Calculated properties

formula & space group & functional & result \\
\hline
orthorhombic BaO$_{2}$ (barium dioxide) & Cmce, #64 & HSE06 & calculated smallest direct band-gap energy E$_{g}$,dir 4.42 eV; calculated fundamental gap including spin–orbit effects 4.39 eV \\
orthorhombic NdFeSi$_{2}$ & Cmcm, #63 & r2SCAN & NN Fe–Si separation 2.32 Å; nearest-neighbour spacing d(Si–Si) 2.38 Å; NN Nd–Si separation 3.11 Å \\
trigonal HfZrZn$_{2}$Ga$_{2}$ & P$\bar{3}$m1, #164 & r2SCAN & CIELAB lightness L* 75; color coordinate a* 2; CIE b* 4; chroma C* 4 \\
Ba3Se2S & P-3m1 & r²SCAN+rVV10 & enthalpy of formation -2.41 eV atom⁻¹ \\